r²SCAN ΔSCF on r²SCAN+rVV10 geometries run on silanol-terminated SiO2 (α-cristobalite, (101) face) with 4.9 single ≡Si–OH sites per nm², Sb atom (in C6H18SbSi2Sn; bonded to 2 Si and Sn) of the adsorbed product of the step O-SnCl* + Sb(SiMe3)3 → O-Sn(Sb(SiMe3)2)* + SiMe3Cl (earlier: SnCl2 binds at O-H and loses Cl as HCl), coverage 0.61 per nm² (remark: its lab check passed, but had no case like this; its calibration, in a metal, may not carry over; the product may have lower forms) finished: Sb 3d5/2 BE (vs. E_vac of the adsorbate-free surface, one-point calibration to experiment) = 532.59 eV